{"formula": "layered hexagonal GaN co-doped with 8.33 cat% Mg and 8.33 cat% Sn, held flat", "case": "fully relaxed, single Ga40Mg4Sn4N48 SQS", "xc": "r²SCAN+rVV10", "effective coordination number of Ga": 3.6, "average bond length of Ga [Å]": 1.950, "effective coordination number of Mg": 4.2, "average bond length of Mg [Å]": 2.085, "effective coordination number of Sn": 4.4, "average bond length of Sn [Å]": 2.078}
{"formula": "(Li, Ti)-codoped GaN in the rocksalt structure (12.5% and 25% of cation sites, respectively)", "case": "fully relaxed, single Ga30Ti12Li6N48 SQS", "xc": "r²SCAN+rVV10", "effective coordination number of Ga": 5.7, "average bond length of Ga [Å]": 2.090, "effective coordination number of Li": 5.9, "average bond length of Li [Å]": 2.193, "effective coordination number of Ti": 5.6, "average bond length of Ti [Å]": 2.061}
{"formula": "Li-Nb codoped zincblende GaN with 16.7% and 16.7% of the cations replaced, respectively", "case": "fully relaxed, single Ga32Li8Nb8N48 SQS", "xc": "r²SCAN+rVV10", "effective coordination number of Ga": 3.8, "average bond length of Ga [Å]": 1.941, "effective coordination number of Nb": 3.9, "average bond length of Nb [Å]": 1.943, "effective coordination number of Li": 3.7, "average bond length of Li [Å]": 2.034}
{"formula": "(Mg, Mo)-codoped GaN in the rocksalt structure (25% and 8.33% of cation sites, respectively)", "case": "fully relaxed, single Ga32Mg12Mo4N48 SQS", "xc": "r²SCAN+rVV10", "effective coordination number of Ga": 5.7, "average bond length of Ga [Å]": 2.102, "effective coordination number of Mg": 5.9, "average bond length of Mg [Å]": 2.185, "effective coordination number of Mo": 4.5, "average bond length of Mo [Å]": 1.957}
{"formula": "Zn-W codoped zincblende GaN with 12.5% and 4.17% of the cations replaced, respectively", "case": "fully relaxed, single Ga40Zn6W2N48 SQS", "xc": "r²SCAN+rVV10", "effective coordination number of Ga": 3.9, "average bond length of Ga [Å]": 1.943, "effective coordination number of Zn": 3.7, "average bond length of Zn [Å]": 2.003, "effective coordination number of W": 4.0, "average bond length of W [Å]": 1.872}
{"formula": "layered hexagonal (held flat) GaN with Sr on 4.17% of the cation sites and Sn on 4.17% of the cation sites", "case": "stress-free, one quasi-random Ga44Sr2Sn2N48 cell", "xc": "r²SCAN+rVV10", "effective coordination number of Ga": 3.6, "average bond length of Ga [Å]": 1.947, "effective coordination number of Sr": 4.6, "average bond length of Sr [Å]": 2.353, "effective coordination number of Sn": 4.7, "average bond length of Sn [Å]": 2.104}
{"formula": "layered hexagonal (held flat) GaN with Zn on 37.5% of the cation sites and W on 12.5% of the cation sites", "case": "stress-free, one quasi-random Ga24Zn18W6N48 cell", "xc": "r²SCAN+rVV10", "remark": "an electronic state is unsure", "effective coordination number of Ga": 3.7, "average bond length of Ga [Å]": 1.952, "effective coordination number of Zn": 3.5, "average bond length of Zn [Å]": 2.008, "effective coordination number of W": 4.0, "average bond length of W [Å]": 1.911}
{"formula": "wurtzite GaN with Li on 8.33% of the cation sites and Ti on 16.7% of the cation sites", "case": "stress-free, one quasi-random Ga36Ti8Li4N48 cell", "xc": "r²SCAN+rVV10", "effective coordination number of Ga": 3.9, "average bond length of Ga [Å]": 1.943, "effective coordination number of Ti": 3.9, "average bond length of Ti [Å]": 1.922, "effective coordination number of Li": 3.9, "average bond length of Li [Å]": 2.033}